DFT results

Task: estimate the r2SCAN meta-GGA result for Y2GaSe (Cmcm).
Answer: ω<sub>p</sub> 3.09 eV, square root of the mean-square Fermi velocity 4.75 ×10⁵ m/s, resistivity–mean free path product (ρλ) 25.6 ×10⁻¹⁶ Ω m², ω<sub>p</sub>,min 2.39 eV, largest intraband plasma frequency 3.90 eV and ρ<sub>0λ</sub> along the best axis 16.6 ×10⁻¹⁶ Ω m²

Q: What does r2SCAN meta-GGA give for intermetallic Au<sub>13</sub>In<sub>2</sub> (P-1)?
A: The ω<sub>p</sub> is 5.88 eV, the square root of the mean-square Fermi velocity is 9.28 ×10⁵ m/s, the resistivity–mean free path product (ρλ) is 14.1 ×10⁻¹⁶ Ω m², the ω<sub>p</sub>,min is 5.13 eV, the largest intraband plasma frequency is 6.50 eV and the ρ<sub>0λ</sub> along the best axis is 12.0 ×10⁻¹⁶ Ω m².

Q: What does r2SCAN meta-GGA give for intermetallic PtAg<sub>5</sub> (Cm)?
A: The ω<sub>p</sub> is 6.96 eV, the square root of the mean-square Fermi velocity is 10.1 ×10⁵ m/s, the resistivity–mean free path product (ρλ) is 10.7 ×10⁻¹⁶ Ω m², the ω<sub>p</sub>,min is 6.53 eV, the largest intraband plasma frequency is 7.45 eV and the ρ<sub>0λ</sub> along the best axis is 8.60 ×10⁻¹⁶ Ω m².

Task: estimate the r2SCAN meta-GGA result for intermetallic Sc<sub>3</sub>CoAl<sub>5</sub> (Amm2).
Answer: ω<sub>p</sub> 2.54 eV, square root of the mean-square Fermi velocity 3.05 ×10⁵ m/s, resistivity–mean free path product (ρλ) 24.8 ×10⁻¹⁶ Ω m², ω<sub>p</sub>,min 2.08 eV, largest intraband plasma frequency 3.24 eV and ρ<sub>0λ</sub> along the best axis 16.4 ×10⁻¹⁶ Ω m²

Q: What does r2SCAN meta-GGA give for Ti6Ru5Ir (Immm)?
A: The ω<sub>p</sub> is 4.08 eV, the square root of the mean-square Fermi velocity is 6.16 ×10⁵ m/s, the resistivity–mean free path product (ρλ) is 18.8 ×10⁻¹⁶ Ω m², the ω<sub>p</sub>,min is 3.85 eV, the largest intraband plasma frequency is 4.22 eV and the ρ<sub>0λ</sub> along the best axis is 17.2 ×10⁻¹⁶ Ω m².

Q: What does r2SCAN meta-GGA give for intermetallic Cu<sub>5</sub>Au<sub>4</sub>Zn (C2/m)?
A: The ω<sub>p</sub> is 7.63 eV, the square root of the mean-square Fermi velocity is 10.5 ×10⁵ m/s, the resistivity–mean free path product (ρλ) is 9.23 ×10⁻¹⁶ Ω m², the ω<sub>p</sub>,min is 7.22 eV, the largest intraband plasma frequency is 8.00 eV and the ρ<sub>0λ</sub> along the best axis is 8.73 ×10⁻¹⁶ Ω m².

Task: estimate the r2SCAN meta-GGA result for the yttrium platinum silicide YPt<sub>2</sub>Si<sub>2</sub> (P4/nmm).
Answer: ω<sub>p</sub> 4.98 eV, square root of the mean-square Fermi velocity 6.03 ×10⁵ m/s, resistivity–mean free path product (ρλ) 12.5 ×10⁻¹⁶ Ω m², ω<sub>p</sub>,min 3.88 eV, largest intraband plasma frequency 5.45 eV and ρ<sub>0λ</sub> along the best axis 10.4 ×10⁻¹⁶ Ω m²

Task: estimate the r2SCAN meta-GGA result for intermetallic MgAg<sub>8</sub>Al<sub>2</sub> (C2/m).
Answer: ω<sub>p</sub> 6.94 eV, square root of the mean-square Fermi velocity 11.2 ×10⁵ m/s, resistivity–mean free path product (ρλ) 12.0 ×10⁻¹⁶ Ω m², ω<sub>p</sub>,min 6.43 eV, largest intraband plasma frequency 7.28 eV and ρ<sub>0λ</sub> along the best axis 10.9 ×10⁻¹⁶ Ω m²

Q: What does r2SCAN meta-GGA give for CuHf4N3 (R-3m)?
A: The ω<sub>p</sub> is 2.88 eV, the square root of the mean-square Fermi velocity is 3.99 ×10⁵ m/s, the resistivity–mean free path product (ρλ) is 26.9 ×10⁻¹⁶ Ω m², the ω<sub>p</sub>,min is 2.68 eV, the largest intraband plasma frequency is 2.98 eV and the ρ<sub>0λ</sub> along the best axis is 26.7 ×10⁻¹⁶ Ω m².

Task: estimate the r2SCAN meta-GGA result for intermetallic La<sub>12</sub>Zn<sub>5</sub>In (Immm).
Answer: ω<sub>p</sub> 1.62 eV, square root of the mean-square Fermi velocity 1.77 ×10⁵ m/s, resistivity–mean free path product (ρλ) 36.4 ×10⁻¹⁶ Ω m², ω<sub>p</sub>,min 1.47 eV, largest intraband plasma frequency 1.76 eV and ρ<sub>0λ</sub> along the best axis 31.6 ×10⁻¹⁶ Ω m²

Task: estimate the r2SCAN meta-GGA result for the strontium indium germanide SrInGe (P6<sub>3</sub>/mmc).
Answer: ω<sub>p</sub> 2.13 eV, square root of the mean-square Fermi velocity 4.28 ×10⁵ m/s, resistivity–mean free path product (ρλ) 51.6 ×10⁻¹⁶ Ω m², ω<sub>p</sub>,min 1.73 eV, largest intraband plasma frequency 2.77 eV and ρ<sub>0λ</sub> along the best axis 31.8 ×10⁻¹⁶ Ω m²

Q: What does r2SCAN meta-GGA give for intermetallic MnNiRh<sub>2</sub> (P4/mmm)?
A: The ω<sub>p</sub> is 4.60 eV, the square root of the mean-square Fermi velocity is 3.42 ×10⁵ m/s, the resistivity–mean free path product (ρλ) is 8.80 ×10⁻¹⁶ Ω m², the ω<sub>p</sub>,min is 4.57 eV, the largest intraband plasma frequency is 4.61 eV and the ρ<sub>0λ</sub> along the best axis is 8.61 ×10⁻¹⁶ Ω m².

Task: estimate the r2SCAN meta-GGA result for the copper nickel manganese sulfide CuNiMnS<sub>4</sub> (Imma).
Answer: ω<sub>p</sub> 1.79 eV, square root of the mean-square Fermi velocity 2.59 ×10⁵ m/s, resistivity–mean free path product (ρλ) 43.7 ×10⁻¹⁶ Ω m², ω<sub>p</sub>,min 1.65 eV, largest intraband plasma frequency 2.04 eV and ρ<sub>0λ</sub> along the best axis 36.4 ×10⁻¹⁶ Ω m²

Task: estimate the r2SCAN meta-GGA result for Ni25Ge9 (P-3).
Answer: ω<sub>p</sub> 2.35 eV, square root of the mean-square Fermi velocity 1.94 ×10⁵ m/s, resistivity–mean free path product (ρλ) 18.8 ×10⁻¹⁶ Ω m², ω<sub>p</sub>,min 2.11 eV, largest intraband plasma frequency 2.46 eV and ρ<sub>0λ</sub> along the best axis 17.3 ×10⁻¹⁶ Ω m²

Task: estimate the r2SCAN meta-GGA result for intermetallic Fe<sub>3</sub>Rh<sub>3</sub>Pd<sub>2</sub> (Immm).
Answer: ω<sub>p</sub> 4.96 eV, square root of the mean-square Fermi velocity 4.87 ×10⁵ m/s, resistivity–mean free path product (ρλ) 13.3 ×10⁻¹⁶ Ω m², ω<sub>p</sub>,min 4.83 eV, largest intraband plasma frequency 5.13 eV and ρ<sub>0λ</sub> along the best axis 10.9 ×10⁻¹⁶ Ω m²

Task: estimate the r2SCAN meta-GGA result for intermetallic NbPd<sub>2</sub>Cu (I4/mmm).
Answer: ω<sub>p</sub> 3.25 eV, square root of the mean-square Fermi velocity 3.43 ×10⁵ m/s, resistivity–mean free path product (ρλ) 18.1 ×10⁻¹⁶ Ω m², ω<sub>p</sub>,min 2.68 eV, largest intraband plasma frequency 3.49 eV and ρ<sub>0λ</sub> along the best axis 16.6 ×10⁻¹⁶ Ω m²

Task: estimate the r2SCAN meta-GGA result for TiYB4 (P6/mmm, #191).
Answer: ω<sub>p</sub> 5.30 eV, square root of the mean-square Fermi velocity 6.69 ×10⁵ m/s, resistivity–mean free path product (ρλ) 12.0 ×10⁻¹⁶ Ω m², ω<sub>p</sub>,min 4.72 eV, largest intraband plasma frequency 5.56 eV and ρ<sub>0λ</sub> along the best axis 11.0 ×10⁻¹⁶ Ω m²

Q: What does r2SCAN meta-GGA give for MgNiAl3 (Pnma)?
A: The ω<sub>p</sub> is 4.20 eV, the square root of the mean-square Fermi velocity is 6.26 ×10⁵ m/s, the resistivity–mean free path product (ρλ) is 18.8 ×10⁻¹⁶ Ω m², the ω<sub>p</sub>,min is 3.28 eV, the largest intraband plasma frequency is 5.46 eV and the ρ<sub>0λ</sub> along the best axis is 11.9 ×10⁻¹⁶ Ω m².

Q: What does r2SCAN meta-GGA give for intermetallic Hf<sub>2</sub>CoNi (P4/mmm)?
A: The ω<sub>p</sub> is 3.72 eV, the square root of the mean-square Fermi velocity is 3.43 ×10⁵ m/s, the resistivity–mean free path product (ρλ) is 13.2 ×10⁻¹⁶ Ω m², the ω<sub>p</sub>,min is 3.39 eV, the largest intraband plasma frequency is 4.29 eV and the ρ<sub>0λ</sub> along the best axis is 10.1 ×10⁻¹⁶ Ω m².

Task: estimate the r2SCAN meta-GGA result for intermetallic PdIn<sub>5</sub> (Pmma).
Answer: ω<sub>p</sub> 5.55 eV, square root of the mean-square Fermi velocity 8.99 ×10⁵ m/s, resistivity–mean free path product (ρλ) 15.3 ×10⁻¹⁶ Ω m², ω<sub>p</sub>,min 4.56 eV, largest intraband plasma frequency 6.34 eV and ρ<sub>0λ</sub> along the best axis 12.4 ×10⁻¹⁶ Ω m²

Task: estimate the r2SCAN meta-GGA result for intermetallic Hf<sub>3</sub>Tc<sub>2</sub>In (P4/mmm).
Answer: ω<sub>p</sub> 3.82 eV, square root of the mean-square Fermi velocity 4.69 ×10⁵ m/s, resistivity–mean free path product (ρλ) 17.5 ×10⁻¹⁶ Ω m², ω<sub>p</sub>,min 2.61 eV, largest intraband plasma frequency 4.29 eV and ρ<sub>0λ</sub> along the best axis 13.8 ×10⁻¹⁶ Ω m²

Q: What does r2SCAN meta-GGA give for the hafnium niobium silicide HfNbSi<sub>2</sub> (Pmc2<sub>1</sub>)?
A: The ω<sub>p</sub> is 3.96 eV, the square root of the mean-square Fermi velocity is 4.77 ×10⁵ m/s, the resistivity–mean free path product (ρλ) is 16.3 ×10⁻¹⁶ Ω m², the ω<sub>p</sub>,min is 3.54 eV, the largest intraband plasma frequency is 4.56 eV and the ρ<sub>0λ</sub> along the best axis is 11.8 ×10⁻¹⁶ Ω m².

Q: What does r2SCAN meta-GGA give for CaRu2Zn2B (P4/mmm)?
A: The ω<sub>p</sub> is 3.18 eV, the square root of the mean-square Fermi velocity is 3.08 ×10⁵ m/s, the resistivity–mean free path product (ρλ) is 17.1 ×10⁻¹⁶ Ω m², the ω<sub>p</sub>,min is 2.94 eV, the largest intraband plasma frequency is 3.60 eV and the ρ<sub>0λ</sub> along the best axis is 15.2 ×10⁻¹⁶ Ω m².

Q: What does r2SCAN meta-GGA give for the molybdenum chromium carbide MoCr<sub>10</sub>C<sub>3</sub> (Fm-3m)?
A: The ω<sub>p</sub> is 0.84 eV, the square root of the mean-square Fermi velocity is 0.81 ×10⁵ m/s and the resistivity–mean free path product (ρλ) is 62.0 ×10⁻¹⁶ Ω m².